Compound, Symmetry, System, Theory, Remark, Result
YInGe2O7, C2, -1% equibiaxial strain in (001), PBEsol, -, "energy relative to the unstrained cell 1.469 meV/atom; mean in-plane stress, positive in tension -1.767 GPa"
SO2 (sulfur dioxide), P2_12_12_1, applied [001]–[010] shear of +1.5%, r2SCAN+D3(BJ), -, energy relative to the unstrained cell 0.109 meV/atom; shear stress 0.134 GPa
BaZnO2 (barium zincate), P3_121, -3% axial strain along [1-100] at fixed cross-section, PBEsol, -, "energy relative to the unstrained cell 6.646 meV/atom; uniaxial stress, positive in tension -4.409 GPa"
In2Ga4PAs5, Pmm2, -2.4% uniaxial strain along [001], SevenNet-l3i5+D3(BJ) (machine-learned potential), -, "energy relative to the unstrained cell 2.372 meV/atom; uniaxial stress, positive in tension -1.266 GPa"
InGaAl2N4, R-3m, "-3% uniaxial strain along [0001], other dimensions held", PET-OMAD-S+D3(BJ) (machine-learned potential), -, "energy relative to the unstrained cell 16.13 meV/atom; uniaxial stress, positive in tension -18.09 GPa"
L21 TiCu2Al, -, "(001)-plane biaxial strain: +1.6%, cell clamped out of plane", PET-OMat-S (machine-learned potential), -, "energy relative to the unstrained cell 5.868 meV/atom; mean in-plane stress, positive in tension 4.173 GPa"
SrSnO3 (strontium stannate), Cmcm, -0.8% [100] uniaxial strain, r2SCAN, -, "energy relative to the unstrained cell 0.826 meV/atom; uniaxial stress, positive in tension -2.515 GPa"
Cd2Hg2ZnSe5, R3m, "+2.4% biaxial strain in the (10-10) plane, other dimensions held", PBEsol, -, "energy relative to the unstrained cell 11.19 meV/atom; mean in-plane stress, positive in tension 2.613 GPa"
ordered GeS1.5Se0.5, Pm, +1% equibiaxial strain in (100), rVV10, -, "energy relative to the unstrained cell 1.954 meV/atom; mean in-plane stress, positive in tension 1.445 GPa"
ReB2-type ruthenium diboride, -, +2% [0001] uniaxial strain, PET-OMAD-S (machine-learned potential), -, "energy relative to the unstrained cell 6.515 meV/atom; uniaxial stress, positive in tension 12.05 GPa"
cuprite (cuprous oxide), -, +3% equibiaxial strain in (111), rigid-ion Morse (force field), -, "energy relative to the unstrained cell 8.625 meV/atom; mean in-plane stress, positive in tension 3.901 GPa"
BaB2GeO6, R-3, +1.5% axial strain along [0001] at fixed cross-section, MACE-MPA-0 (machine-learned potential), -, "energy relative to the unstrained cell 0.844 meV/atom; uniaxial stress, positive in tension 1.484 GPa"
Ba2H3Br, P-3m1, applied [11-20]–[1-100] shear of +1.5%, r2SCAN, -, energy relative to the unstrained cell 0.323 meV/atom; shear stress 0.316 GPa
half-Heusler ErPtBi, -, +1% equibiaxial strain in (001), CHGNet 0.3.0 (machine-learned potential), -, "energy relative to the unstrained cell 1.011 meV/atom; mean in-plane stress, positive in tension 0.659 GPa"
rock-salt zinc oxide, Fm-3m, -1.5% [111] uniaxial strain, vdW-DF-cx, -, "energy relative to the unstrained cell 1.674 meV/atom; uniaxial stress, positive in tension -3.071 GPa"
BaB2PbO6, R-3, "+3% biaxial strain in the (10-10) plane, other dimensions held", PBEsol, -, "energy relative to the unstrained cell 14.43 meV/atom; mean in-plane stress, positive in tension 5.227 GPa"
CaLaNi2Si4, Amm2, +3% equibiaxial strain in (100), SevenNet-l3i5 (machine-learned potential), -, "energy relative to the unstrained cell 14.01 meV/atom; mean in-plane stress, positive in tension 4.014 GPa"
BaAl2O4, P6322, +3.6% shear strain between [1-100] and [0001], r2SCAN, -, energy relative to the unstrained cell 1.795 meV/atom; shear stress 1.117 GPa
L12 Fe3Ge, -, -3% axial strain along [111] at fixed cross-section, r2SCAN, doubtful, energy relative to the unstrained cell 11.94 meV/atom
Ruddlesden-Popper Sr2TiO4, I4/mmm, +1.5% biaxial strain in the (110) plane, PBEsol, -, "energy relative to the unstrained cell 4.700 meV/atom; mean in-plane stress, positive in tension 3.856 GPa"
CdZn3Se2Te2, Cm, +3.6% equibiaxial strain in (001), Stillinger-Weber (force field), -, "energy relative to the unstrained cell 20.93 meV/atom; mean in-plane stress, positive in tension 3.369 GPa"
antifluorite lithium oxide, -, +4.5% [001] uniaxial strain, PET-OMAD-S (machine-learned potential), -, "energy relative to the unstrained cell 9.904 meV/atom; uniaxial stress, positive in tension 8.753 GPa"
ScAuO2, P6_3/mmc, +0.5% equibiaxial strain in (0001), PET-OMat-S (machine-learned potential), -, "energy relative to the unstrained cell 0.383 meV/atom; mean in-plane stress, positive in tension 0.863 GPa"
Y2SiMoO8, I-4, "(001)-plane biaxial strain: +2.4%, cell clamped out of plane", SevenNet-0+D3(BJ) (machine-learned potential), -, "energy relative to the unstrained cell 14.51 meV/atom; mean in-plane stress, positive in tension 7.783 GPa"